First-principles data

- In-Ga-Zn oxide (amorphous, 2:1:3 metal atomic ratio), hydroxyl's H at interstitial H (charge -1; with two electrons trapped on metals): DFT-r2SCAN (remark: such values missed their lab check, which had only other elements; a learned potential made the glass; most sites may ionize in a larger cell; some sites aren't minima in HSE06; most sites include a lasting rearrangement of the glass; most sites are probably less stable than at charge +1) unsigned quadrupolar coupling C_Q of the ²H nucleus, average of 29 sites 0.216 MHz, magnitude of the ²H NQCC C_Q, lowest of 29 sites 0.090 MHz, unsigned quadrupolar coupling C_Q of the ²H nucleus, greatest value among 29 sites 0.305 MHz, variability (1 SD) in the magnitude of the ²H QCC (C_Q) across 29 sites 0.059 MHz, mean abs(C_Q) for ²H over the 5 sites whose O is coordinated to 2 In + 1 Zn 0.200 MHz, mean abs(C_Q) for ²H over the 6 sites whose O is coordinated to 1 In + 2 Zn 0.252 MHz
- amorphous Ga-Zn mixed oxide with a molar Ga-to-Zn ratio of 1:5, hydroxyl's H at an O vacancy holding two H (charge +2): HSE06 on r²SCAN geometries (remark: such values missed their lab check, which had only other elements; a learned potential made the glass; some sites include a lasting rearrangement of the glass) unsigned quadrupolar coupling C_Q of the ²H nucleus, average of 7 sites 0.278 MHz, magnitude of the ²H NQCC C_Q, lowest of 7 sites 0.202 MHz, unsigned quadrupolar coupling C_Q of the ²H nucleus, greatest value among 7 sites 0.307 MHz, variability (1 SD) in the magnitude of the ²H QCC (C_Q) across 7 sites 0.037 MHz
- amorphous In-Zn mixed oxide with a molar In-to-Zn ratio of 1:5, H on metal at an O vacancy holding one H (charge +1): LAK on r²SCAN geometries (remark: such values missed their lab check, which had only other elements; a learned potential made the glass; some sites include a lasting rearrangement of the glass) average of abs(C_Q) for hydrogen-2 over the 3 sites where it is bound to 3 Zn 0.040 MHz
- amorphous In-Zn oxide (In:Zn = 2:1), hydroxyl's H at interstitial H (charge -1; with two electrons trapped on metals): DFT-r2SCAN (remark: such values missed their lab check, which had only other elements; a learned potential made the glass; most sites may ionize in a larger cell; some sites aren't minima in HSE06; most sites include a lasting rearrangement of the glass; most sites are probably less stable than at charge +1) average absolute quadrupolar coupling constant C_Q of H-2, 6 sites with its O bonded to 3 In 0.232 MHz, mean abs(C_Q) for ²H over the 3 sites whose O is coordinated to 1 In + 1 Zn 0.222 MHz, mean abs(C_Q) for ²H over the 9 sites whose O is coordinated to 1 In + 2 Zn 0.260 MHz
- amorphous In-Ga mixed oxide with a molar In-to-Ga ratio of 1:2, H on metal at an O vacancy holding one H (charge -1; with two electrons trapped on metals): HSE06 on r²SCAN geometries (remark: such values missed their lab check, which had only other elements; a learned potential made the glass; some sites may ionize in a larger cell; some sites aren't minima in HSE06; some sites include a lasting rearrangement of the glass; most sites are probably less stable than at charge +1) unsigned quadrupolar coupling C_Q of the ²H nucleus, average of 25 sites 0.075 MHz, magnitude of the ²H NQCC C_Q, lowest of 25 sites 0.042 MHz, unsigned quadrupolar coupling C_Q of the ²H nucleus, greatest value among 25 sites 0.097 MHz, variability (1 SD) in the magnitude of the ²H QCC (C_Q) across 25 sites 0.016 MHz, average of abs(C_Q) for hydrogen-2 over the 9 sites where it is bound to 1 Ga 0.081 MHz, average of abs(C_Q) for hydrogen-2 over the 6 sites where it is bound to 2 Ga 0.082 MHz
- amorphous In-Ga-Zn oxide (In:Ga:Zn = 2:1:2), H on metal at an O vacancy holding one H (charge -1; with two electrons trapped on metals): HSE06 on r²SCAN geometries (remark: such values missed their lab check, which had only other elements; a learned potential made the glass; most sites may ionize in a larger cell; some sites aren't minima in HSE06; some sites include a lasting rearrangement of the glass; most sites are probably less stable than at charge +1) unsigned quadrupolar coupling C_Q of the ²H nucleus, average of 25 sites 0.064 MHz, magnitude of the ²H NQCC C_Q, lowest of 25 sites 0.032 MHz, unsigned quadrupolar coupling C_Q of the ²H nucleus, greatest value among 25 sites 0.102 MHz, variability (1 SD) in the magnitude of the ²H QCC (C_Q) across 25 sites 0.019 MHz, size of the quadrupole coupling C_Q of ²H, mean over the 4 sites where it's bonded to 1 Ga and 1 Zn 0.079 MHz, average of abs(C_Q) for hydrogen-2 over the 5 sites where it is bound to 2 In 0.059 MHz
- amorphous In-Ga mixed oxide with a molar In-to-Ga ratio of 1:1, H on metal at an O vacancy holding two H (charge +2): DFT-r2SCAN (remark: such values missed their lab check, which had only other elements; a learned potential made the glass; some sites aren't minima in HSE06) unsigned quadrupolar coupling C_Q of the ²H nucleus, average of 8 sites 0.072 MHz, magnitude of the ²H NQCC C_Q, lowest of 8 sites 0.060 MHz, unsigned quadrupolar coupling C_Q of the ²H nucleus, greatest value among 8 sites 0.082 MHz, variability (1 SD) in the magnitude of the ²H QCC (C_Q) across 8 sites 0.009 MHz
- In-Ga-Zn oxide (amorphous, 3:1:1 metal atomic ratio), H on metal at an O vacancy holding one H (charge +1): HSE06 on r²SCAN geometries (remark: such values missed their lab check, which had only other elements; a learned potential made the glass; some sites include a lasting rearrangement of the glass) size of the quadrupole coupling C_Q of ²H, mean over the 4 sites where it's bonded to 1 In and 1 Zn 0.049 MHz